Computed values

A neutral Ti-on-Nb antisite defect in TiNbC2 (space group P4/mmm) (supercell size: 32 atoms) was studied in r2SCAN meta-GGA, where its average DOS within approximately ±0.4 eV of the Fermi level equals 0.278 states/eV per atom.
Within DFT (PBE), a neutral missing Hf atom in ordered Hf0.75Zr0.25N (space group Pm-3m) (supercell size: 32 atoms) is found to have an average DOS within approximately ±0.4 eV of the Fermi level of 0.289 states/eV per atom.